Computed values

Mn2IrRh2PtAl2 (space group P-4m2), P-4m2 order with 33% unlike pairs / HSE06 (remark: doubtful: it includes the strain energy of another functional's geometry) / energy per atom referenced to the P-4m2-ordered phase with 100% unlike pairs: 15.33 meV per atom
orthorhombic SrGe2Te3 (space group #71) / PBEsol (remark: doubtful) / electron effective mass m*: 0.12 m_e
orthorhombic PtSn4 (space group #68), +0.5% uniaxial strain along [100] / r²SCAN / mass per unit volume: 9.283 g/cm3 / average nearest-neighbor distance ⟨dNN⟩: 2.805 Å / minimum first-shell coordination distance d_min of Pt: 2.805 Å / first-shell Pt bond distance (max.): 2.814 Å / avg. transverse strain εT: -0.138 %
Ba2Pd2TeSeO12 (space group C2) / MACE-MPA-0 (machine-learned potential) / frequency of the lowest Γ-point optical mode (negative values denote imaginary frequencies): 49.08 cm⁻¹
tetragonal Na2GaH5 (space group #123) / PBEsol / frequency of the lowest Γ-point optical mode (negative values denote imaginary frequencies): -315.0 cm⁻¹
BaV2PbO6 (space group P4/mmm) / PBEsol (remark: doubtful) / average volume per atom: 11.6 Å3/atom
monoclinic In5Te6 (space group #12), -4.5% biaxial strain in the (010) plane / v2-sregTM / density of states N(E) averaged over approximately EF ± 0.4 eV: 0.288 states/eV per atom
CaH2 (space group P4/nmm) / LDA / bulk modulus B: 50 GPa
trigonal Au3InBi (space group #156), +3% biaxial strain in the (0001) plane / r²SCAN (remark: doubtful) / energy relative to the unstrained structure: 12.04 meV per atom
V2CoGa (space group Immm) / r²SCAN / average volume per atom: 12.3 Å3/atom
tetragonal Nb3Co (space group #123) / AM05+SOC / net magnetization: 0.24 μB per atom
trigonal ZrPt4S7Se3 (space group #156) / MN12-SX / calculated lowest direct bandgap: 1.351 eV
TiAl3-type Pd3In, +3.6% shear strain between [100] and [001] / r2SCAN+rVV10 / density of states N(E) averaged over approximately EF ± 0.2 eV: 0.382 states/eV per atom / mean Fermi speed: 6.796 10⁵ m/s / energy relative to the unstrained structure: 5.608 meV per atom / shear stress: 3.082 GPa
tetragonal Y3Ru2In (space group #123) / HSE06 / frequency of the lowest Γ-point optical mode (negative values denote imaginary frequencies): 69.92 cm⁻¹
triclinic RbNbI5Cl (space group #1) / HSE06 / calculated E_gap: 1.27 eV
tetragonal RhAgIr6 (space group #123) / r2SCAN-L / average volume per atom: 14.8 Å3/atom
rhombohedral Mg4SSe2Te (space group #160) / HSE06 / calculated lowest direct bandgap: 2.322 eV
triclinic Zr2Pt2S6TeSe (space group #1) / r²SCAN / calculated E_gap: 0.42 eV
monoclinic NaMn3O6 (space group #12) / CHGNet 0.3.0 (machine-learned potential) / frequency of the lowest Γ-point optical mode (negative values denote imaginary frequencies): 56.05 cm⁻¹
K2SiAsP (space group Ima2), -2.4% uniaxial strain along [001] / PBEsol / energy relative to the unstrained structure: 1.721 meV per atom / longitudinal stress in uniaxial tension (+) or compression (−): -0.830 GPa
CaLaAgSe3 (space group P21/m) / PET-MAD-S 1.6 (machine-learned potential) / formation energy: -1.72 eV/atom
Au4Ga4Se7Te (space group P3m1) / LDA (remark: doubtful: it includes the strain energy of another functional's geometry) / formation energy: 0.05 eV/atom
AuAlO2 (space group Pna21) / HSE06 / average volume per atom: 13.9 Å3/atom
triclinic C14H22CuN4 (space group #2) / rVV10 (remark: doubtful) / electron effective mass m*: 4.67 m_e